First-principles data

compound  symmetry  system  theory  remark  result
bare Cu(110)  -  band of the umbrella of CH3 bonded to N (mixed with the antisymmetric deformation of CH3 bonded to Si; 2 modes per cell) at the reacting site after the step SiMe3(NMe2) → SiMe3* + NMe2*, 1.1 nm² cell  PBEsol  not checked against measurements; the product may have lower forms  infrared band strength per cell for out-of-plane polarisation 0.4 km/mol
Co(EtCp)2 adsorbed on Si-terminated CoSi2(111) precovered with 4.7 I per nm²  -  1.49 nm² cell  RPBE//rev-vdW-DF2  the same calculation in rev-vdW-DF2 missed its lab check on clean surfaces; includes a transfer of charge that depends on the cell, and is probably overstated  binding energy to the surface (negative if bound) 0.00 eV; shift in adsorption energy vs. the clean surface (positive if weaker) 0.57 eV
NbB₂ (niobium boride)  P6/mmm  Y diffusion via vacancies, on Nb's site, paired with a vacancy of Nb  PBEsol on r²SCAN geometries  not checked against measurements  binding energy of the solute–vacancy pair (positive values mean binding) 0.03 eV
Na+In co-substituted rocksalt ZnO (cation-site fractions: 16.7% Na, 16.7% In)  -  stress-free, one quasi-random Zn32Na8In8O48 cell  r²SCAN+rVV10  -  effective coordination number around O 5.7; mean bond length at O sites 2.163 Å
amorphous In-Zn mixed oxide with a molar In-to-Zn ratio of 1:1  -  O atom (bonded to 2 In and 2 Zn; 3.35 Å from the defect) (the higher in coupling of 2 such) at an O vacancy (charge 0; the missing O was bonded to 1 In and 2 Zn; nearest metals Zn at 1.7 Å, In at 1.8 Å, Zn at 2.3 Å, Zn at 3.4 Å and Zn at 3.5 Å)  r2SCAN  such values missed their lab check; a learned potential made the glass; the structure isn't a minimum in HSE06  oxygen-17 quadrupolar coupling C_Q 2.76 MHz; ηQ 0.65
AlH(CH₃)₂ on Al/Ir-terminated IrAl(110) in the presence of preadsorbed CH₃ (7.8 × 10¹⁴ cm⁻²)  -  1.02 nm² cell  RPBE//rev-vdW-DF2  the same calculation in rev-vdW-DF2 missed its lab check on clean surfaces; an adsorbed state may be short-lived; a bond is so stretched that an adsorbate may be little more than its pieces; it may split as it lands; it binds differently on the clean surface  shift in adsorption energy vs. the clean surface (positive if weaker) 2.31 eV
Ta2 cluster adsorbed on monolayer MoSe₂  -  lowest flat-lying form  r²SCAN+rVV10  the flat form isn't level  shortest Ta-Ta bond length in the cluster 2.33 Å; minimum distance to surface Se atoms 2.46 Å; Q_Bader of the cluster 0.97 e; Hirshfeld-partitioned net spin moment on the supported cluster 0.5 μB; cluster–support adhesion energy, E_adh (gas-phase cluster fixed in the adsorbed geometry as reference, positive for binding) 3.11 eV
the gas-phase abstraction Cu(Me-amd) + CH3 → Cu(CH3NC(CH2)NCH3) + CH4  -  Me-amd: N,N'-dimethylacetamidinate  r²SCAN-D4//ωB97X-D3(BJ)  the same calculation in ωB97M-V missed its lab check on transition metals' reaction enthalpies  ΔH of reaction at 298 K -41.8 kJ mol⁻¹
Ge (Fd-3m) with O on 1.56% of the Ge sites (6.8×10²⁰ cm⁻³)  -  periodic array of neutral dopants, at the undoped r2SCAN lattice, site symmetry mm2, no spin-orbit coupling, conduction band edge taken at L  LAK on r²SCAN geometries  not checked against measurements; another form is close in energy, and other methods may prefer it; one dopant per cell can't show mixed charge states  host-band free-carrier density normalised to the dopant density 0.00
MoC (molybdenum carbide)  P-6m2  Y diffusion via vacancies, on Mo's site, paired with a vacancy of Mo  PBEsol on r²SCAN geometries  not checked against measurements; activation energies built on it missed their lab check  migration barrier within the (001) plane 3.78 eV; upper bound on the migration barrier for three-dimensional diffusion 3.88 eV; energy of the highest solute–vacancy exchange transition state above the lowest-energy solute–vacancy pair 1.29 eV
gas-phase reaction WCl₃I₃ + HI → WCl₂I₄ + HCl  -  -  r²SCAN-D4//ωB97X-D3(BJ)  the same calculation in ωB97M-V missed its lab check on transition metals' reaction enthalpies  ΔH of reaction at 298 K 9.0 kJ mol⁻¹
AlH(CH₃)* on acac-precovered NiAl(110) (mixed Al–Ni termination, 2.4 acac ligands/nm²)  -  1.64 nm² cell, acac: acetylacetonate  rev-vdW-DF2  this method missed its lab check on clean surfaces  formation energy using bulk aluminum and the gas-phase CH₄ molecule as references -0.93 eV